| formula | symmetry | case | functional | remark | result | experimental value |
|---|---|---|---|---|---|---|
| rhombohedral MgCdSeTe (11-20) | R3m, no. 160 | 8.8 Å slab | HISS+SOC | - | theoretical min. direct gap 2.876 eV | - |
| orthorhombic YScO3 | Pnma, no. 62 | substitutional Re impurity at the Sc site, 1/8 substitution | r2SCAN | - | substitution energy E_sub 7.65 eV | - |
| ZnAg | Fd-3m | - | HSE12 | - | theoretical band gap 0.00 eV | ZnAg (phase not stated): band gap = 0 eV (metallic, no gap) |
| RbTlClBr | P4/mmm | - | AM05 | - | theoretical largest spacing between adjacent energy levels near the Fermi level 2.937 eV; theoretical E_LUMO − E_HOMO 2.937 eV | - |
| Ta3TeI7 | P63mc | - | HSE06+D3(BJ) | - | theoretical min. direct gap 1.227 eV | - |
| orthorhombic LaAuInGa2 (100) | Imm2, no. 44 | 4.3 Å slab | LDA | - | work function φ 4.36 eV | - |
| tetragonal MgTiPt6 | P4/mmm, no. 123 | - | OFR2 | - | DOS near E_F (about ±0.4 eV) 0.588 states/eV per atom | - |
| monoclinic Ca2ScAgTe4 | P2/m, no. 10 | - | r2SCAN | - | unit-cell parameter a 7.521 Å; b lattice parameter 4.369 Å; lattice constant c 7.644 Å | - |
| monoclinic Ca2Ir2Al3 | C2/m, no. 12 | - | r2SCAN | - | unit-cell parameter a 10.77 Å; b lattice parameter 4.029 Å; lattice constant c 7.256 Å; crystallographic density D_x 6.499 g/cc; mean nearest-neighbour distance 2.650 Å; lattice parameter β (conventional cell) 117.7 degrees | - |
| cubic CsLiSeO4 | F-43m, no. 216 | neutral Se vacancy defect, 56-site supercell, all Δμ = 0 relative to the elemental phases | HSE06 | doubtful: it includes the strain energy of another functional's geometry | formation energy E_f 11.85 eV | - |
| monoclinic Ta3GeSi5 (001) | C2, no. 5 | 6.6 Å slab | PBEsol | - | DOS near E_F (about ±0.2 eV) 0.747 states/eV per atom | - |
| tetragonal Hf4Rh3Zn | I4/mmm, no. 139 | - | SevenNet-l3i5 (machine-learned potential) | - | lowest zone-center optical phonon frequency (negative if imaginary) -38.77 cm-1 | - |
| tetragonal AuTlS2 | P4/mbm, no. 127 | - | HSE06 | - | CBM effective mass 0.34 m_0 | - |
| monoclinic HfVSi2O7 | C2, no. 5 | substitutional F impurity at the O site (site 1 of 4), 1/21 substitution | r2SCAN | - | substitution energy E_sub 3.19 eV | - |
| tetragonal Ta3B2 | P4/mbm, no. 127 | substitutional Cu impurity at the Ta site (12-fold site), 8.33% Cu-doped | BEEF-vdW | - | DOS near E_F (about ±0.4 eV) 0.328 states/eV per atom | - |
| orthorhombic W5Ag3 (010) | Immm, no. 71 | 11.3 Å slab | PBEsol | - | work function φ 5.06 eV | - |
| KNaC2 | Pnma | (010) surface, 13.6 Å film | PBEsol | - | surface energy σ 0.45 J/m^2 | - |
| tetragonal LaRhGeO (100) | P4/nmm, no. 129 | 4.1 Å slab | PBEsol | doubtful: the k-mesh, or the interpolation on it, may be too coarse | DOS near E_F (about ±0.2 eV) 0.140 states/eV per atom | - |
| MnPbTeO6 | P312 | (11-20) surface, 5.1 Å film | r2SCAN+rVV10 | not the ground state; doubtful: the result may have an error that comes from the set-up or the analysis | maximum local spin moment 2.371 Bohr magnetons | - |
| tetragonal FeNi5W2 | I4/mmm, no. 139 | - | TM | - | DOS near E_F (about ±0.4 eV) 1.146 states/eV per atom | - |
| SrCa2YSe4 | P2/m | neutral Ca-on-Se antisite (next to 3 Ca, 2 Sr and 1 Y), 32-atom cell | HSE06 | - | DOS near E_F (about ±0.4 eV) 0.344 states/eV per atom | - |
| rhombohedral ZrTaCo3Ni | R3m, no. 160 | - | WC | doubtful: the smearing may have much effect on the result | maximum local spin moment 0.002 Bohr magnetons | - |
| monoclinic Zr4AsSeS4 | Cm, no. 8 | - | LDA | doubtful: it includes the strain energy of another functional's geometry | enthalpy of mixing ΔH_mix from the C2/m end members Zr4AsSe5 and Zr4AsS5 -8.552 meV atom⁻¹ | - |
| orthorhombic ZnGeN2 | Pna21 | W substituting for Zn, 1 in 8 | WC | doubtful: the moment doesn't fit the electron count, so bands are partly filled on this k-mesh | net spin magnetisation per cell 0.922 Bohr magnetons; maximum local spin moment 0.655 Bohr magnetons | - |